Calculated properties

r2SCAN on r2SCAN+rVV10 geometries gives a surface Si atom (bonded to 3 O, and to O of the adsorbate; 1.5 Å below the adsorbate-free surface's top heavy atom) beside reacted O3 (split into CH3O (with CH3 from the slab, with no bond to the surface) and O2 (on C and Si)) on amorphous SiO2 with 4.1 Si-CH3 per nm² (coverage 0.69 per nm²) (remark: one small patch, and a learned potential made the glass; other products may be lower) a Bader charge of Si (ground state) of 3.20 e and a Bader charge of Si (with the core hole, counting its charge) of 3.42 e.